DFT-HSE06 run on hexagonal HfTiAsP (No. 187) finished: near-Fermi-level density of states (DOS, window half-width ≈ 0.4 eV) = 0.260 states/eV per atom
DFT-HSE06 run on A15 V3Ni, antimony incorporated on the nickel sublattice, doped with 12.5% antimony finished: near-Fermi-level density of states (DOS, window half-width ≈ 0.4 eV) = 0.699 states/eV per atom
DFT-PBEsol run on monoclinic Sr2Ca2Si3GeN4 (No. 6) finished: near-Fermi-level density of states (DOS, window half-width ≈ 0.4 eV) = 0.195 states/eV per atom
r²SCAN+SOC run on trigonal Nb2CSSe (No. 156) finished: near-Fermi-level density of states (DOS, window half-width ≈ 0.4 eV) = 0.263 states/eV per atom
DFT-r2SCAN run on rhombohedral Zr2Ir3In2 (No. 166) finished: near-Fermi-level density of states (DOS, window half-width ≈ 0.4 eV) = 0.304 states/eV per atom
optB88-vdW run on Ru3Co3Ge2Si4 (Amm2) finished: near-Fermi-level density of states (DOS, window half-width ≈ 0.4 eV) = 0.555 states/eV per atom, near-E_F spin polarization = 1.97 %, maximum spin magnetic moment on a single atom = 0.730 Bohr magnetons
DFT-HSE06 run on monoclinic Ru2RhCo3Al6 (No. 6), neutral aluminum-on-ruthenium antisite (site 1 of 2), supercell of 36 atoms finished: near-Fermi-level density of states (DOS, window half-width ≈ 0.4 eV) = 0.172 states/eV per atom
HSE12s run on hexagonal Nb2Cu3Al (No. 194) finished: near-Fermi-level density of states (DOS, window half-width ≈ 0.4 eV) = 0.561 states/eV per atom, near-E_F spin polarization = -48.12 %, maximum spin magnetic moment on a single atom = 0.745 Bohr magnetons
DFT-PBEsol run on CrAl2 (I41/amd) finished: near-Fermi-level density of states (DOS, window half-width ≈ 0.4 eV) = 0.695 states/eV per atom, near-E_F spin polarization = 30.72 %, Voigt–Reuss–Hill shear modulus = 76.70 GPa, Young's modulus (Voigt–Reuss–Hill average) = 189.0 GPa, elastic modulus C11 = 200.2 GPa, elastic modulus C12 = 75.22 GPa
DFT-HSE06 run on cubic HfTiAl4 (No. 216), zinc incorporated on the aluminum sublattice, substitution level 1/32 finished: near-Fermi-level density of states (DOS, window half-width ≈ 0.4 eV) = 0.283 states/eV per atom
BLYP run on orthorhombic V3Ni4Si4 (No. 71), germanium incorporated on the silicon sublattice (8-fold site), substitution level 1/12 finished: near-Fermi-level density of states (DOS, window half-width ≈ 0.4 eV) = 0.859 states/eV per atom, maximum spin magnetic moment on a single atom = 0.021 Bohr magnetons
MS-B86bl run on trigonal WTi2SiC4 (No. 156), chromium incorporated on the tungsten sublattice, substitution level 1/4 (remark: doubtful: the average over energy may be far from the value at the Fermi level itself, and can even change the other way) finished: near-Fermi-level density of states (DOS, window half-width ≈ 0.4 eV) = 0.248 states/eV per atom, near-E_F spin polarization = -6.52 %
LAK run on trigonal Ni6AuAg3In2 (No. 156) finished: near-Fermi-level density of states (DOS, window half-width ≈ 0.4 eV) = 1.007 states/eV per atom
r²SCAN+rVV10 run on trigonal CrFe3Sb4 (No. 164), indium incorporated on the antimony sublattice (next to 3 Cr and 3 Fe), substitution level 1/16 (remark: doubtful: the run may have ended in a false, metastable or unconverged electronic or spin state) finished: near-Fermi-level density of states (DOS, window half-width ≈ 0.4 eV) = 0.671 states/eV per atom, near-E_F spin polarization = -28.47 %, net magnetic moment of the simulation cell (spin only) = 41.53 Bohr magnetons, maximum spin magnetic moment on a single atom = 3.346 Bohr magnetons
HISS run on monoclinic Y6Rh5Ga (No. 12), neutral missing yttrium atom (next to 2 Ga, 6 Rh and 6 Y), supercell of 24 atoms finished: near-Fermi-level density of states (DOS, window half-width ≈ 0.4 eV) = 0.468 states/eV per atom
DFT-PBEsol run on VSn2 (P6222) finished: near-Fermi-level density of states (DOS, window half-width ≈ 0.4 eV) = 0.677 states/eV per atom, near-E_F spin polarization = 7.59 %, Voigt–Reuss–Hill shear modulus = 63.48 GPa, Young's modulus (Voigt–Reuss–Hill average) = 159.0 GPa, elastic modulus C11 = 185.2 GPa, elastic modulus C12 = 64.78 GPa